{"compound": "the reaction SiF2N(CH3)2* → N(CH3)2* + SiF2* on Si-terminated tetragonal WSi2(112)", "method": "RPBE//rev-vdW-DF2", "remark": "not checked against measurements", "reaction energy (each species adsorbed separately) [eV]": 0.11}
{"compound": "Cu₂O(100) with 5.6 bridging OH/nm² (model of native copper oxide)", "system": "reaction Ru(PhEt)(Et-chd) → Ru(PhEt)* + Et-chd (Ru(PhEt)(Et-chd) = (1-ethyl-1,4-cyclohexadiene)(ethylbenzene)ruthenium), surface cell area 1.43 nm², p = 10 Pa", "method": "transition-state theory on rev-vdW-DF2//r2SCAN+rVV10", "remark": "this method missed its lab check on sticking probabilities; a higher saddle may lie on the way; a lower path may exist; crowded by its periodic images; with estimated vibrations", "Arrhenius activation energy of the reaction from the adsorbed state (250 °C) [eV]": 2.47, "log10 of the rate constant of the reaction from the adsorbed state in s⁻¹ (250 °C)": -11.7}
{"compound": "amorphous InGaZnO₄", "system": "O atom (bonded to 1 Ga and 3 Zn; to 1 In, 1 Ga and 3 Zn without the defect; 3.18 Å from the defect) at an O vacancy (charge 0; the missing O was bonded to 1 Ga and 3 Zn; nearest metals Zn at 1.7 Å, Zn at 1.8 Å, Ga at 1.8 Å, Zn at 2.6 Å and In at 3.4 Å)", "method": "DFT (r2SCAN)", "remark": "not checked against measurements; a learned potential made the glass; with the core hole its sign may differ", "initial-state O 1s binding-energy shift (relative to its element's mean in the defect-free film) [eV]": 0.14, "initial-state O 1s binding-energy shift (relative to the same atom without the defect) [eV]": -0.07}
{"compound": "clean (110)-oriented RuAl surface", "system": "surface Ru atom (bonded to 6 Al and 4 Ru, and to Mo of the adsorbate; level with the adsorbate-free surface's top heavy atom) beside reacted MoOCl4 (split into Cl3MoO (on Al and Ru) and Cl (on Al and Ru)), surface coverage 1.00 nm⁻²", "method": "RPBE ΔSCF on r2SCAN+rVV10 geometries", "remark": "its lab check passed, but had no case like this; other products may be lower", "core-level Ru 3d5/2 binding-energy shift (relative to the substrate's own line) [eV]": 0.58}